At the r²SCAN+D4 level, GeS2 in P42/nmc shows a phononic thermal conductivity κ_ph parallel to the crystallographic a axis at 300 K from the BTE at the r2SCAN level of 38.86 W/m-K, a lattice thermal conductivity along the b axis at 300 K (BTE, r2SCAN) of 38.86 W/m-K, a lattice thermal conductivity along [001] at 300 K obtained by solving the BTE with r2SCAN force constants of 1.13 W/m-K, a relative weight of four-phonon processes in the scattering of heat-conducting phonons at 300 K (r2SCAN Boltzmann transport) of 9.0 %, a phonon mean-free-path at a normalised accumulated thermal conductivity of 0.5 at 300 K (Peierls–Boltzmann equation, r²SCAN) of 55.9 nm and an average lattice thermal conductivity κ_L at 300 K without isotope scattering (Boltzmann transport equation, r2SCAN) of 27.77 W/m-K.
At the r²SCAN+rVV10 level, MgCd2ZnSe4 in I-4 shows a phononic thermal conductivity κ_ph parallel to the crystallographic a axis at 300 K from the BTE at the r2SCAN level of 5.21 W/m-K, a lattice thermal conductivity along the b axis at 300 K (BTE, r2SCAN) of 5.21 W/m-K, a lattice thermal conductivity along [001] at 300 K obtained by solving the BTE with r2SCAN force constants of 4.80 W/m-K, a phonon mean-free-path at a normalised accumulated thermal conductivity of 0.5 at 300 K (Peierls–Boltzmann equation, r²SCAN) of 139.4 nm, an average lattice thermal conductivity κ_L at 300 K without isotope scattering (Boltzmann transport equation, r2SCAN) of 5.17 W/m-K and a relative weight of four-phonon processes in the scattering of heat-conducting phonons at 300 K (r2SCAN Boltzmann transport) of 18.0 %.
According to r2SCAN meta-GGA, TiSn2O4 in P42/mbc has a phononic thermal conductivity κ_ph parallel to the crystallographic a axis at 300 K from the BTE at the r2SCAN level of 2.13 W/m-K, a lattice thermal conductivity along the b axis at 300 K (BTE, r2SCAN) of 2.13 W/m-K, a lattice thermal conductivity along [001] at 300 K obtained by solving the BTE with r2SCAN force constants of 5.69 W/m-K, a phonon mean-free-path at a normalised accumulated thermal conductivity of 0.5 at 300 K (Peierls–Boltzmann equation, r²SCAN) of 24.1 nm, an average lattice thermal conductivity κ_L at 300 K without isotope scattering (Boltzmann transport equation, r2SCAN) of 3.35 W/m-K and a relative weight of four-phonon processes in the scattering of heat-conducting phonons at 300 K (r2SCAN Boltzmann transport) of 13.5 %.
According to r2SCAN meta-GGA, Y2TeS2 in Immm has a phononic thermal conductivity κ_ph parallel to the crystallographic a axis at 300 K from the BTE at the r2SCAN level of 6.10 W/m-K, a lattice thermal conductivity along the b axis at 300 K (BTE, r2SCAN) of 5.99 W/m-K, a lattice thermal conductivity along [001] at 300 K obtained by solving the BTE with r2SCAN force constants of 3.91 W/m-K, a phonon mean-free-path at a normalised accumulated thermal conductivity of 0.5 at 300 K (Peierls–Boltzmann equation, r²SCAN) of 25.6 nm, an average lattice thermal conductivity κ_L at 300 K without isotope scattering (Boltzmann transport equation, r2SCAN) of 5.40 W/m-K and a relative weight of four-phonon processes in the scattering of heat-conducting phonons at 300 K (r2SCAN Boltzmann transport) of 21.2 %.